Computed values

Q: What does DFT (LDA) give for a neutral Ga vacancy (site 3 of 5) in Ga7AlP8 (space group Pm) (32-atom cell) (remark: doubtful: the moment doesn't fit the electron count, so bands are partly filled on this k-mesh)?
A: The net spin magnetization integrated over the cell is 1.521 μB and the largest single-site spin moment (m_max) is 0.442 μB.

Q: What does DFT-r2SCAN give for a neutral In-on-Sn antisite in SrIn2SnO6 (space group R3) (40-atom cell, from the pure elements)?
A: The defect formation energy is 2.3 eV.

Task: estimate the r²SCAN+rVV10 result for an In dopant on a Ti site (InTi) (site 1 of 2) in ordered Hf0.4Zr0.2Ti0.4S2 (space group P3m1, #156) (1 in 6).
Answer: unit cell dimension a 3.586 Å, unit-cell edge length c 28.77 Å, average bond length at the dopant site (6 nearest neighbors) 2.616 Å and relative variation of the volume per atom 0.436 %

Task: estimate the DFT (LDA) result for Zr4Co (space group Ibam, #72).
Answer: density of states within about 0.2 eV of the Fermi energy 1.386 states/eV per atom

Q: What does DFT-r2SCAN give for the (101) surface of Sc6C2Bi3 (space group I4/mmm) (4.3 Å film)?
A: The surface energy σ is 1.0 J m⁻².

Q: What does evGW0@r²SCAN give for ordered MoS0.5Se0.5Te (space group C2/m, #12)?
A: The calculated minimum vertical band gap is 1.562 eV.

Task: estimate the DFT-PBEsol result for a film with its surfaces parallel to the (10-10) planes of La2Pd6Al (about 10 Å thick (on the ordered crystal's own axes), with Ce for the outermost La) (remark: doubtful).
Answer: density of states within about 0.2 eV of the Fermi energy 1.405 states/eV per atom

Task: estimate the HISS+SOC result for a (100)-oriented RuRh2Pt surface (space group I4/mmm, #139) (7.6 Å film).
Answer: calculated bandgap 0.0 eV

Task: estimate the r²SCAN+rVV10 result for a Pb dopant on a Co site (PbCo) in cubic Laves phase TiCo2 (1 in 16) (remark: doubtful: the cells may be in different spin or electronic states, so their differences needn't come from the stated change).
Answer: ΔE_sub -0.1 eV

Q: What does HSE12s give for a (010)-oriented ordered AlP0.4As0.4Sb0.2 surface (space group Cm, #8) (4.0 Å film)?
A: The electron affinity χ is 3.6 eV.

Task: estimate the HSEsol result for RuNi3Si8 (space group Fmmm, #69).
Answer: density of states within about 0.4 eV of the Fermi energy 0.173 states/eV per atom

Q: What does DFT-r2SCAN give for the (110) surface of ZrTiPdIn (space group P4mm) (10.6 Å film)?
A: The workfunction is 4.1 eV.

Q: What does DFT-HSE06 give for ordered ZrIrSi0.5Ge0.5 (space group Pmn21, #31)?
A: The bulk modulus K is 213 GPa.

Q: What does DFT-HSE06 give for RbK2Bi (space group P-6m2, #187)?
A: The calculated largest energy gap near the Fermi level is 0.384 eV and the calculated E_LUMO − E_HOMO is 0.384 eV.

Q: What does DFT-HSE06 give for BaAuSn (space group P-6m2, #187) (remark: doubtful: it includes the strain energy of another functional's geometry)?
A: The heat of formation is -0.7 eV/atom.

Q: What does DFT (LDA) give for a neutral In antisite on the Sb site (InSb) in ordered In0.75Al0.25As0.75Sb0.25 (space group Pm, #6) (32-atom cell, from the pure elements) (remark: doubtful: it includes the strain energy of another functional's geometry)?
A: The defect formation energy is 1.4 eV.

Task: estimate the DFT-r2SCAN result for a neutral Sb antisite on the Ni site (SbNi) (site 1 of 2) in Ni6InSb (space group P-6m2, #187) (24-atom cell, from the pure elements).
Answer: defect formation energy 1.8 eV

Task: estimate the DFT-PBEsol result for Hf substituting for Ti in TiIrCo2 (space group P4/mmm) (1 in 8).
Answer: ΔE_sub 0.3 eV

Task: estimate the DFT-PBEsol result for Ag2InSe2S (space group Cc).
Answer: density of states within about 0.4 eV of the Fermi energy 0.494 states/eV per atom

Task: estimate the DFT-HSE06 result for a (110)-oriented In2NAs surface (space group Pmc21, #26) (10.1 Å film).
Answer: electron affinity χ 4.4 eV

Q: What does DFT-PBEsol give for a film with its surfaces parallel to the (11-20) planes of ordered InP0.75Sb0.25 (about 11 Å thick ({110} on the underlying cubic axes))?
A: The electron affinity χ is 4.1 eV.

Q: What does vdW-DF3-opt2 give for the neutral Si self-interstitial (Si_i) in La6SiP2S3 (space group C2/m, #12) (36-atom cell)?
A: The density of states within about 0.4 eV of the Fermi energy is 0.381 states/eV per atom.

Q: What does DFT-HSE06 give for a (100)-oriented BaIr2As2 surface (space group I4/mmm, #139) (4.0 Å film)?
A: The workfunction is 4.5 eV.

Q: What does DFT-HSE06 give for ordered K0.4Li0.6Br (space group C2/m, #12)?
A: The heat of formation is -1.8 eV/atom.

Q: What does DFT-r2SCAN give for YTiF6 (space group Fm-3m, #225)?
A: The heat of formation is -4.0 eV/atom.

Q: What does r²SCAN+D3(BJ)-ATM give for substitutional K on the Rb site in Cs₄RbCuO₂Se (space group P4/mmm) (1 of 4 replaced) (remark: doubtful: it includes the strain energy of another functional's geometry)?
A: The ΔE_sub is 0.0 eV.

Q: What does DFT-HSE06 give for the neutral Hf vacancy (VHf) (13-fold site) in Hf4O (space group R-3, #148) (30-atom cell)?
A: The calculated E_LUMO − E_HOMO is 0.000 eV.

Q: What does DFT-r2SCAN give for an Ag dopant on an Ir site (AgIr) in SrIrNi (space group Imma, #74) (1 in 12)?
A: The density of states within about 0.4 eV of the Fermi energy is 0.700 states/eV per atom.

Task: estimate the DFT-PBEsol result for neutral H at an interstitial site (H_i) in Ba2WInO6 (space group Fm-3m, #225) (30-atom cell, from the pure elements).
Answer: defect formation energy 1.8 eV

Q: What does DFT-PBEsol give for BiSb3Se6 (space group P21/m, #11)?
A: The Debye characteristic temperature from elastic data is 156.4 K.

Q: What does DFT-HSE06 give for a film with its surfaces parallel to the (110) planes of AuBi (about 10 Å thick, with Pd for the outermost Au)?
A: The calculated bandgap is 0.0 eV.

Q: What does rVV10 give for a Zn dopant on a Pt site (ZnPt) in 1T-PtS2 (1 in 9) (remark: doubtful: the moment doesn't fit the electron count, so bands are partly filled on this k-mesh)?
A: The calculated E_LUMO − E_HOMO is 0.000 eV.